| Formula | System | Method | Remark | Result |
|---|---|---|---|---|
| bare C54-TiSi2(001) | reaction Hf(NMe2)4 → Hf(NMe2)3* + NMe2* (Hf(NMe2)4 = tetrakis(dimethylamido)hafnium) at a full inhibitor layer of butanethiol (bound by BuSH → C4H9S* + H*; 5.1 per nm²), 1.57 nm² cell | optB88-vdW//r2SCAN+rVV10 | not checked against measurements; a surface atom is drawn up, over an unknown barrier; from a constrained structure, not a true saddle; includes a rearrangement of the surface; other bonds change too; the inhibitors move aside, over an unknown barrier; the slab has a lower form | transition-state energy (relative to the separated reactants) 2.65 eV; activation barrier (from the adsorbed state) 3.42 eV; shift of the transition-state energy by the inhibitor (inhibited less uninhibited surface, each at its best site) 5.35 eV |
| amorphous organosilicate dielectric (SiCOH) averaging 0.67 methyl groups per silicon atom (simulated as Si27C18O45H54) | reaction Si-CH3 + HF → Si-F + CH4 of one molecule with one Si-CH3 bond, a single 1.83 Å bond, picked for its low TS energy, between the attacked Si (bound to 3 O, 1 C) and the leaving C (bound to 3 H, 1 Si, angles to the bond 110°, 111°, 113°) | PBE0-D3(BJ) on r2SCAN+rVV10 geometries | barely checked against measurements; the glass is a bond-switching model; probably about 0.2 eV too low, to judge by coupled cluster on molecules | transition-state energy (relative to the free gas and the empty glass) 1.45 eV; activation barrier (from the molecule's lowest state beside the bond) 1.81 eV |
| bare W(110) | reaction [C3H7O]* + HfCp(NMe2)3 → NMe2* + [C3H7O]Hf(C5H5)(NMe2)2 (HfCp(NMe2)3 = (cyclopentadienyl)tris(dimethylamido)hafnium) at a full inhibitor layer of isopropanol (bound by iPrOH → C3H7O* + ½ H2; 4.0 per nm²), 1.48 nm² cell | optB88-vdW//r2SCAN+rVV10 | not checked against measurements; a structure isn't fully relaxed; an inhibitor lifts off the surface, over an unknown barrier; from a constrained structure, not a true saddle; the true top may be higher | transition-state energy (relative to the separated reactants) 1.45 eV; activation barrier (from the adsorbed state) 2.41 eV |
| bare NiAl(110) surface | reaction [C6H6N]* + Hf(NMe2)4 → NMe2* + [C6H6N]Hf(NMe2)3 (Hf(NMe2)4 = tetrakis(dimethylamido)hafnium) at a full inhibitor layer of aniline (bound by aniline → C6H6N* + ½ H2; 4.3 per nm²), 0.92 nm² supercell | optB88-vdW//r2SCAN+rVV10 | not checked against measurements; an inhibitor lifts off the surface, over an unknown barrier; from a constrained structure, not a true saddle; its electronic state is in doubt | transition-state energy (relative to the separated reactants) 3.59 eV; activation barrier (from the adsorbed state) 4.60 eV |
| amorphous Al2O3 with 7.2 OH per nm² | reaction MoCl5 → MoCl4* + Cl* at a full inhibitor layer of methanesulfonic acid (bound by MeSO3H + OH* → CH3SO3* + H2O; 3.6 per nm²), less one molecule per cell,, 1.11 nm² cell | optB88-vdW//r2SCAN+rVV10 | not checked against measurements; an unconfirmed saddle; one patch of a glass that a learned potential made; the slab has a lower form | transition-state energy (relative to the separated reactants) -0.70 eV; activation barrier (from the adsorbed state) 0.50 eV; shift of the transition-state energy by the inhibitor (inhibited less uninhibited surface, each at its best site) 0.88 eV |
| hydroxylated m-ZrO2(-111), bridging OH coverage 4.5 nm⁻² | reaction O-H* + Ru(tmm)(CO)3 → O-Ru(CO)3(tmm·H)* (Ru(tmm)(CO)3 = tricarbonyl(trimethylenemethane)ruthenium) at a full inhibitor layer of acetic acid (bound by AcOH + OH* → C2H3O2* + H2O; 4.5 per nm²), less one molecule per cell,, 1.33 nm² supercell | ωB97M-V//r2SCAN+rVV10 | not checked against measurements | transition-state energy (relative to the separated reactants) 1.09 eV; activation barrier (from the adsorbed state) 2.10 eV; shift of the transition-state energy by the inhibitor (inhibited less uninhibited surface, each at its best site) 0.65 eV; reaction energy (from the separated reactants to the adsorbed products) 0.01 eV |
| clean (111) surface of copper | reaction Ru(dmbd)(CO)3 → Ru(dmbd)(CO)2* + CO* (Ru(dmbd)(CO)3 = tricarbonyl(2,3-dimethylbutadiene)ruthenium) at a full inhibitor layer of 3-hexyne (bound by hexyne → C6H9* + ½ H2; 2.7 per nm²), 1.48 nm² supercell | r2SCAN+rVV10 | not checked against measurements | transition-state energy (relative to the separated reactants) 1.23 eV; activation barrier (from the adsorbed state) 1.86 eV; reaction energy (from the separated reactants to the adsorbed products) 0.18 eV |
| amorphous SiO2 with 4.1 OH/nm² | reaction O-H* + HfCl4 → O-HfCl3* + HCl at a full inhibitor layer of (dimethylamino)trimethylsilane (bound by SiMe3(NMe2) + H* → SiC3H9* + C2H7N; 2.8 per nm²), 1.45 nm² supercell | r2SCAN+rVV10 | not checked against measurements; one patch of a glass that a learned potential made; the slab has a lower form | transition-state energy (relative to the separated reactants) 0.74 eV; activation barrier (from the adsorbed state) 1.27 eV; shift of the transition-state energy by the inhibitor (inhibited less uninhibited surface, each at its best site) 1.47 eV; reaction energy (from the separated reactants to the adsorbed products) 0.09 eV; reaction energy (from the separated reactants to the separated products) 0.37 eV |
| Si28B6P4O75 model of BPSG with three B and two P for every 14 Si | reaction B-O + NH3 → B-NH2 + H-O of one molecule with one B-O bond, B–O scission at a site chosen as representative, 1.37 Å bond, target B bound to 3 O, leaving-group O shared by 1 B and 1 Si with a bridging angle of 138° | r2SCAN on r2SCAN+rVV10 geometries | barely checked against measurements; the glass is a bond-switching model; probably about 0.2 eV too low, to judge by coupled cluster on molecules | transition-state energy (relative to the free gas and the empty glass) 1.18 eV; activation barrier (from the molecule's lowest state beside the bond) 1.63 eV |
| glassy Al3O3N | reaction Al-N + H2O → Al-OH + H-N of one molecule with one Al-N bond, attack at Al bearing 2 O and 2 N, at one 1.87 Å bond selected for a low-energy TS, leaving N attached to 4 Al with its other bonds at 82°, 110° and 156° to this one | r2SCAN+rVV10 | barely checked against measurements; a learned potential made the glass; probably about 0.2 eV too low, to judge by coupled cluster on molecules; the search is unsure in glasses with a metal | transition-state energy (relative to the free gas and the empty glass) 0.28 eV |
| hydrogenated amorphous silicon-carbon alloy (a-SiC:H) with 42 at.% H (model composition Si40C44H60) | reaction Si-CH3 + HCl → Si-Cl + CH4 of one molecule with one Si-CH3 bond, at a representative 1.89 Å Si–C bond, with the attacked Si coordinated by 4 C, and the leaving C by 3 H and 1 Si at 111°, 111° and 112° to that bond | rev-vdW-DF2 on r2SCAN+rVV10 geometries | barely checked against measurements; the glass is a bond-switching model; probably about 0.2 eV too low, to judge by coupled cluster on molecules | transition-state energy (relative to the free gas and the empty glass) 1.43 eV; activation barrier (from the molecule's lowest state beside the bond) 0.66 eV |
| amorphous HfO2 with 6.7 OH/nm² | reaction O-H* + Hf(MeCp)2Me(OMe) → O-Hf(MeCp)2(OMe)* + CH4 (Hf(MeCp)2Me(OMe) = methoxo(methyl)bis(methylcyclopentadienyl)hafnium) at a full inhibitor layer of butylphosphonic acid (bound by BuPO3H2 + OH* → PC4H10O3* + H2O; 3.3 per nm²), 1.19 nm² supercell | HSE06-D3(BJ)//r2SCAN+rVV10 | not checked against measurements; a spectator ligand has slipped on or left its metal; an unconfirmed saddle; one patch of a glass that a learned potential made | transition-state energy (relative to the separated reactants) 1.74 eV; activation barrier (from the adsorbed state) 2.66 eV; shift of the transition-state energy by the inhibitor (inhibited less uninhibited surface, each at its best site) 2.40 eV |
| Si36N22C28H54 model of a-SiCN:H at 39 at% H | reaction Si-H + CH3OH → Si-OCH3 + H2 of one molecule with one Si-H bond, attack at Si bearing 2 H and 2 C, leaving H attached to 1 Si, one 1.49 Å bond chosen as representative | PBE0-D3(BJ) on r2SCAN+rVV10 geometries | barely checked against measurements; the glass is a bond-switching model; probably about 0.2 eV too low, to judge by coupled cluster on molecules | transition-state energy (relative to the free gas and the empty glass) 1.41 eV; activation barrier (from the molecule's lowest state beside the bond) 1.94 eV |
| amorphous Si3N4 surface with 4.3 NH2 nm⁻² and 4.3 NH nm⁻² | reaction [C2H3O2]* + HfCp(NMe2)3 → NMe2* + [C2H3O2]Hf(C5H5)(NMe2)2 (HfCp(NMe2)3 = (cyclopentadienyl)tris(dimethylamido)hafnium) at a full inhibitor layer of acetic acid (bound by AcOH + NH2* → C2H3O2* + NH3; 4.3 per nm²), 1.16 nm² supercell | r2SCAN+rVV10 | not checked against measurements; a higher saddle may lie on the way; its edge-sharing tetrahedra may be unusually reactive; one patch of a glass that a learned potential made; the slab has a lower form | transition-state energy (relative to the separated reactants) 2.44 eV; activation barrier (from the adsorbed state) 3.32 eV |
| bare TiN(100) | reaction MoO2Cl2 → MoO2Cl* + Cl* at a full inhibitor layer of butanal (bound by butanal → C4H7O* + ½ H2; 5.6 per nm²), 1.78 nm² cell | rev-vdW-DF2//r2SCAN+rVV10 | not checked against measurements; from a constrained structure, not a true saddle; the top may be a constrained point on the way into the layer | transition-state energy (relative to the separated reactants) 0.52 eV; shift of the transition-state energy by the inhibitor (inhibited less uninhibited surface, each at its best site) 3.77 eV |
| Cu2O(100) with 5.6 bridging OH/nm² (model of native copper oxide) | reaction Hf(NMe2)4 → Hf(NMe2)3* + NMe2* (Hf(NMe2)4 = tetrakis(dimethylamido)hafnium) at a full inhibitor layer of aniline (bound by aniline + OH* → C6H6N* + H2O; 4.2 per nm²), 1.43 nm² supercell | HSE06-D3(BJ)//r2SCAN+rVV10 | not checked against measurements; from a constrained structure, not a true saddle | transition-state energy (relative to the separated reactants) 5.14 eV; activation barrier (from the adsorbed state) 5.89 eV |